Computed values

Al2MnO4 spinel (Fd-3m, No. 227) | r2SCAN+U+rVV10 | largest atomic moment: 4.00 μB | magnetisation: 0.00 T | lead of parallel spins over the best other order: -30 meV per magnetic atom; vs measured: ordered moment = 3.91 μB (cubic, for Mn, 4.2 K)
Pb3HfO8 (C2/c) | HSE06 hybrid DFT | computed least direct gap: 1.67 eV | computed band gap with spin-orbit coupling: 1.69 eV | density: 9.74 g/cm³ | energy above competing phases: 22 meV/atom
hexagonal InSc2Se (P63/mmc, No. 194) | r2SCAN meta-GGA | volume: 22.5 Å³/atom
rhombohedral BiNa2NbO6 (R3, No. 146) | HSE06 hybrid DFT | computed least direct gap: 2.96 eV